First-principles data

formula, space group, case, functional, result
rhombohedral Sc₄RuInGa₂, R3̄m, "substitutional Zr impurity at the Sc site (14-fold site), 1 in 16", r²SCAN, lattice constant a 4.756 angstrom; lattice parameter c 23.19 angstrom; mean dopant-site bond length (CN = 14) 3.064 angstrom; change in cell volume per atom 0.269 %
rhombohedral Fe₂CoNi₂(101̄1) slab, R3̄m, 4.3 Å film, r2SCAN+rVV10, E_vac − E_F 4.68 eV